First-principles data

Within DFT-LDA, LuCuCoP2 [I-4m2] is found to have a calculated bandgap energy of 0.00 eV.

CsNa₂VO₄ [I4̄2m] was studied in DD-RSH-CAM, where its calculated bandgap energy equals 7.56 eV.

PdNi₂InSb [P3m1] (+3% biaxial strain in the (0001) plane) was studied in DFT-LDA, where its calculated bandgap energy equals 0.00 eV.

Within DFT-LDA, SiAsH6F [R3m] is found to have a calculated bandgap energy of 4.38 eV.

Mn2Al5Ga [Pbam] was studied in HSE06 hybrid DFT (remark: not the ground state), where its calculated bandgap energy equals 0.00 eV.

GaAl₂B₂As₅ [R3m] (on the lattice of InAl2B2As5) was studied in HSE06 hybrid DFT, where its calculated bandgap energy equals 0.92 eV.

Within HSE06 hybrid DFT, Cs₂LuScTe₄ [R3̄m] is found to have a calculated bandgap energy of 1.78 eV.

Within HSE06 hybrid DFT, Nb2AlN [P63/mmc] (+1.2% biaxial strain in the (10-10) plane) is found to have a calculated bandgap energy of 0.00 eV.